## amorphous-phase InGaZnO₄, O atom (bonded to 3 In and 1 Ga; 2.65 Å from the defect) at interstitial H (charge -1; as H on metal; nearest metals Ga at 1.6 Å, In at 2.5 Å, In at 2.8 Å, In at 3.1 Å and Ga at 3.2 Å)
r²SCAN results
remark: not checked against measurements; a learned potential made the glass; usually not the lowest form at this charge; without the cell's charged background, about 0.2 eV higher per unit of positive charge; with the core hole its sign may differ
O 1s binding energy shift in the initial-state approximation, relative to the O mean in the pristine film: 0.00 eV
defect-induced initial-state shift in the O 1s binding energy of the same atom: -0.09 eV